Simulation summary

HSE06 predicts that Hf₄C₂GeZn (#187) has a theoretical E_gap of 0.00 eV. r2SCAN predicts that B1 cadmium oxide (-4.5% uniaxial strain along [001], other dimensions held) has a ΔE vs. the undeformed cell of 21.85 meV/atom and a stress along the uniaxial loading direction (positive for tension) of -13.07 GPa. r2SCAN predicts that ordered In₂Al₀.₅Ga₂.₅As₄Bi (#5) (+2.25% shear strain between [010] and [100]) has a ΔE vs. the undeformed cell of 1.746 meV/atom and a shear stress of 0.925 GPa. TASK predicts that LiAuAl₂Se₄ (#121) has a theoretical lowest direct band-gap energy E_dir of 2.737 eV. r2SCAN predicts that ordered ZnGeAs₁.₅P₀.₅ (#5) has a theoretical density of 5.053 g/cm^3, a ⟨dNN⟩ of 2.386 Å, a cell parameter a of 12.40 Å, a b of 5.626 Å, a unit cell dimension c of 5.605 Å and a conventional unit cell angle β of 116.6 degrees. MEAM (force field) predicts that Fe3Ni (P2/m) (+2% uniaxial strain along [100], other dimensions held) has a ΔE vs. the undeformed cell of 4.552 meV/atom and a stress along the uniaxial loading direction (positive for tension) of 6.061 GPa. rVV10 gives RhCuAl₄ (#12) (remark: doubtful: it includes the strain energy of another functional's geometry) an E_form of -0.39 eV per atom. r2SCAN gives MoCoGe (#62) (on the lattice of NbCoGe) a ⟨dNN⟩ of 2.425 Å and an average distance from the Mo site to its 11 nearest neighbors of 2.796 Å. PBEsol gives Zr₃Se (#63) (remark: without LO-TO splitting) a highest Γ-point phonon frequency of 234 1/cm. HSE06 gives Cu3Au-type SnNi₃ an E_form of -0.18 eV per atom. Measurements on SnNi3 (P63/mmc) find a formation enthalpy of -97.3 kJ/mol, or -0.252 eV/atom (298 K). BEEF-vdW gives Ag2ZnSnSe2Te2 (C2) a V/N of 31.0 Å³/atom. LDA gives scandium tantalate (#65) (remark: doubtful: it includes the strain energy of another functional's geometry) an E_form of -3.54 eV per atom. M06-SX gives BeHg₃S₄ (#215) (+2.4% biaxial strain in the (001) plane, other dimensions held) a theoretical lowest direct band-gap energy E_dir of 1.516 eV. MEAM (force field) gives Mn₃Co₂ (#15) a lowest zone-center optical phonon frequency (negative if imaginary) of 111.4 1/cm. GLLB-SC predicts that ZnSnSSe (P63mc) (+1% biaxial strain in the (0001) plane, other dimensions held) has an orientationally averaged effective hole mass (harmonic average) of 0.685 m_e. PBEsol gives Rb2CaPbBr6 (Fm-3m) an E_form of -1.69 eV per atom. r2SCAN+D3(BJ) predicts that C₄H₁₁NO₂Te (#31) (at 3 GPa) (remark: without LO-TO splitting) has a highest Γ-point phonon frequency of 3397 1/cm. r2SCAN gives In₅BN₅Sb (#8) a theoretical density of 6.678 g/cm^3, a ⟨dNN⟩ of 1.969 Å, a cell parameter a of 21.43 Å, a b of 3.353 Å, a unit cell dimension c of 5.414 Å and a conventional unit cell angle β of 96.85 degrees. v2-sregTM predicts that CoIn2S4 (I-4) has a maximum atom-resolved spin moment of 2.292 Bohr magnetons. LDA predicts that Cs5AuAsP (R-3m) (R-3m order with 100% unlike pairs) (remark: doubtful: it includes the strain energy of another functional's geometry) has an E_form of -0.51 eV per atom. HSE06 gives MgPd2Ag (F-43m) a V/N of 16.2 Å³/atom. PET-OMAD-S (machine-learned potential) gives Nb₃HfO₈ (#47) (+2% uniaxial strain along [100], other dimensions held) a ΔE vs. the undeformed cell of 5.097 meV/atom and a stress along the uniaxial loading direction (positive for tension) of 6.767 GPa. r2SCAN0 predicts that In₂Al₄As₅Sb (#156) (-0.5% biaxial strain in the (0001) plane) has a theoretical E_gap of 2.12 eV. mBEEF gives Co3CuAl4 (P2/m) a V/N of 11.8 Å³/atom. HLE17 predicts that Hf₃NbCu₄ (#123) (remark: doubtful) has a magnetization M of 0.19 Bohr magnetons per atom. MACE-MPA-0 (machine-learned potential) predicts that Pd6AuCu (P4/mmm) has a lowest zone-center optical phonon frequency (negative if imaginary) of 89.06 1/cm. r2SCAN predicts that titanium orthosilicate (#65) has an orientationally averaged effective hole mass (harmonic average) of 1.758 m_e, a Hill shear modulus of 160.9 GPa, a Young's modulus E in the Hill approximation of 402.5 GPa, a Hill-averaged Poisson ratio of 0.251 and a vL (polycrystal) of 10.65 km/s. BEEF-vdW predicts that Ba₂Ni₂Al (#71) (on the lattice of Ca2Ni2Al) has a DOS near EF (about ±0.2 eV) of 0.732 states/eV per atom. evGW0@r2SCAN predicts that Ca₂Ga₂O₅ (#46) (+1% biaxial strain in the (001) plane) has a theoretical lowest direct band-gap energy E_dir of 4.281 eV. PBEsol predicts that cesium hexachlorotantalate (#148) has an orientationally averaged effective hole mass (harmonic average) of 2.171 m_e. MACE-MPA-0+D3(BJ) (machine-learned potential) gives LiSbO2 (P21/m) (remark: doubtful: it relaxed to a cell whose proportions differ from the given one's by over 8%) an E_form of -1.78 eV per atom. r2SCAN predicts that Sc₃VO₆ (#146) has a DOS near EF (about ±0.2 eV) of 0.645 states/eV per atom, a spin polarisation near the Fermi level of 100 % and a maximum atom-resolved spin moment of 1.811 Bohr magnetons.